Computed values

Crystal, Symmetry, Case, Theory, Remark, Result
wurtzite AlN, P63mc, "Be on Al's site next to interstitial H, in its lowest form at each charge", DD-r2SCAN, not checked against measurements, relaxation volume (charge 0) 0.1 Å³; slope of the formation energy with tensile biaxial strain in the (001) plane (charge 0) 103 meV/%; slope of the formation energy with tensile strain under uniaxial stress along [100] (charge 0) 37 meV/%
InP, -, "substitutional rhodium impurity at the indium site (Rh(In)), in its lowest form at each charge", r²SCAN, -, "relaxation volume (charge +1, Fermi level at the valence band top) -15.6 Å³; relaxation volume (charge +1, Fermi level at the conduction band bottom) -1.9 Å³; slope of the formation energy with tensile biaxial strain in the (001) plane (charge +1, Fermi level at the valence band top, minimum over orientations) 28 meV/%; slope of the formation energy with tensile biaxial strain in the (001) plane (charge +1, Fermi level at the valence band top, maximum over orientations) 76 meV/%; slope of the formation energy with tensile strain under uniaxial stress along [110] (charge +1, Fermi level at the valence band top, minimum over orientations) -15 meV/%; slope of the formation energy with tensile strain under uniaxial stress along [110] (charge +1, Fermi level at the valence band top, maximum over orientations) 43 meV/%"
GaN, -, "iron–nitrogen defect pair (Fe(Ga)–N(i)), in its lowest form at each charge", r²SCAN, not checked against measurements, "relaxation volume (charge -1, Fermi level at the valence band top) 10.0 Å³; relaxation volume (charge -1, Fermi level at the conduction band bottom) 4.2 Å³; slope of the formation energy with tensile biaxial strain in the (001) plane (charge -1, Fermi level at the valence band top) -188 meV/%; slope of the formation energy with tensile strain under uniaxial stress along [100] (charge -1, Fermi level at the valence band top, minimum over orientations) -100 meV/%; slope of the formation energy with tensile strain under uniaxial stress along [100] (charge -1, Fermi level at the valence band top, maximum over orientations) -46 meV/%"
3C-SiC, F-43m, "interstitial S, in the lowest form on its migration path", HSE06, depends on the cell's size; not checked against measurements, relaxation volume (charge 0) 17.9 Å³
Si, -, "bismuth–fluorine defect pair (Bi(Si)–F(i)), in its lowest form at each charge", HSE06, -, "relaxation volume (charge 0) 22.7 Å³; slope of the formation energy with tensile biaxial strain in the (001) plane (charge 0) -175 meV/%; slope of the formation energy with tensile strain under uniaxial stress along [110] (charge 0, minimum over orientations) -83 meV/%; slope of the formation energy with tensile strain under uniaxial stress along [110] (charge 0, maximum over orientations) -80 meV/%"
ferroelectric orthorhombic HfO2, -, "strontium–vacancy defect pair (Sr(Hf)–V(O)), in its lowest form at each charge", r²SCAN, not checked against measurements, "relaxation volume (charge -2, Fermi level at the valence band top) 11.0 Å³; relaxation volume (charge -2, Fermi level at the conduction band bottom) 7.4 Å³; slope of the formation energy with tensile biaxial strain in the (001) plane (charge -2, Fermi level at the valence band top) -186 meV/%; slope of the formation energy with tensile strain under uniaxial stress along [100] (charge -2, Fermi level at the valence band top) -21 meV/%"
alpha-Al2O3, R-3c, "Cl on O's site next to a vacancy of Al, in its lowest form at each charge", r²SCAN, the spin is unsure; not checked against measurements, "relaxation volume (charge 0) 8.5 Å³; slope of the formation energy with tensile biaxial strain in the (001) plane (charge 0) -238 meV/%; slope of the formation energy with tensile strain under uniaxial stress along [100] (charge 0, minimum over orientations) -167 meV/%; slope of the formation energy with tensile strain under uniaxial stress along [100] (charge 0, maximum over orientations) 20 meV/%"